Calculated properties

Crystal; System; Method; Remark; Result
elemental silicon-I; N_Si-C_i, lowest-energy configuration for each charge state; DFT-HSE06; -; "transition level above the valence band top at a hydrostatic volume change of -1.5% (0/-1) 0.943 eV; transition level above the valence band top at a hydrostatic volume change of +1.5% (0/-1) 0.988 eV; transition level above the valence band top at -2% biaxial strain in the (001) plane in the most favourable orientation (0/-1) 0.831 eV; transition level above the valence band top at -1% strain under uniaxial stress along [110] in the most favourable orientation (0/-1) 0.892 eV; transition level above the valence band top at +1% strain under uniaxial stress along [110] in the most favourable orientation (0/-1) 0.930 eV"
zinc-blende carborundum; v_Si defect, 3C polytype, charge +1, spin 1/2, about C2v symmetry, nucleus: Si with 4 C at 1.86 to 1.90 Å, 3.72 Å from the atom with the most spin, mean of 4 alike; DFT-HSE06; "a lower, rearranged state exists; the state is in doubt; may be spin-contaminated; the isotropic part lacks core polarization"; "isotropic ²⁹Si hyperfine coupling a -12.4 MHz; axial ²⁹Si hyperfine coupling b (A∥ = a + 2b) -0.66 MHz"
dissociative attachment process e + AsHBr → H⁻ + AsBr in the gas phase; -; PBE0-D3(BJ)//ωB97X-D3(BJ); not checked against measurements; thermochemical threshold energy at 0 K 2.10 eV
gas-phase electron-impact dissociative ionization SnCl(NH2)2 + e⁻ → Cl⁺ + Sn(NH2)2 + 2e⁻; -; r2SCAN-D4//ωB97X-D3(BJ); not checked against measurements; thermochemical threshold energy at 0 K 15.31 eV